First-principles data

With HSE03, we obtain for ZrAuGa (11-20) (P6_3mc) (film thickness 6.5 Å) a vacuum work function of 4.55 eV.
Calculations on P at the C position (site 2 of 2) in TiNbC (R3m) (on 1 of 8 sublattice sites) with rev-vdW-DF2 yield an electronic density of states near the Fermi level (within about 0.4 eV) of 0.655 states/eV per atom.
Calculations on Pb3Sn2Se5 (11-20) (R-3m) (film thickness 4.3 Å) with HSE06 yield an E_vac − E_CBM of 3.15 eV.
With WC, we obtain for the (11-20) surface of Ba2AuP (R-3m) (13.9 Å film) a theoretical band gap of 0.56 eV.
Calculations on RuTlF6 (11-20) (R-3m) (film thickness 3.9 Å) with r2SCAN+SOC yield a maximum local spin moment of 2.171 μ_B and a largest magnitude of the atomic orbital moment μL of 0.033 μ_B.
With SevenNet-0 (machine-learned potential), we obtain for Ti at the Ta position in Ta4CuGa (P4/mcc) (on 1 of 16 sublattice sites) an energy of substitution of -0.22 eV.
With r2SCAN, we obtain for YAgAl (11-20) (P-6m2) (film thickness 9.1 Å) a nearest-neighbor distance averaged over all atoms of 2.786 Å and a minimum interatomic distance of 2.620 Å.
Calculations on Ti2CuAl3 (P3m1) with WC yield an electronic density of states near the Fermi level (within about 0.4 eV) of 0.716 states/eV per atom.
With r2SCAN+D3(BJ), we obtain for S substituting for C (next to 3 Hf and 3 Zr) in Hf4Zr3C2N5 (Cm) (1 in 6) an electronic density of states near the Fermi level (within about 0.4 eV) of 0.282 states/eV per atom.
With PBEsol, we obtain for neutral antisite Zr on the Ti sublattice (site 2 of 2) in Ti2Zr2MoC5 (R3m) (40-atom cell, chemical potentials of the pure elements) a ΔEf of 0.12 eV.
Calculations on HfNiGe (Pnma) with LDA yield an electronic density of states near the Fermi level (within about 0.4 eV) of 0.407 states/eV per atom.
With HSE06, we obtain for TaAs2 (100) (I4/mmm) (film thickness 10.2 Å) a vacuum work function of 4.45 eV.
With PBEsol, we obtain for a neutral Sc vacancy in MgScNb2N4 (P2/m) (32-atom cell) an electronic density of states near the Fermi level (within about 0.4 eV) of 0.318 states/eV per atom.
With r2SCAN, we obtain for Ni8ZnSi2 (001) (Immm) (film thickness 15.8 Å) a surface energy γ of 2.45 J m⁻².
With PBEsol, we obtain for Tl at the Hg position in Ag2HgGeTe4 (I-4) (on 1 of 4 sublattice sites) an energy of substitution of 0.44 eV.
With AM05, we obtain for Ga at the Al position in IrCuAl2 (Fm-3m) (on 1 of 16 sublattice sites) (remark: doubtful: it includes the strain energy of another functional's geometry) an energy of substitution of 0.70 eV.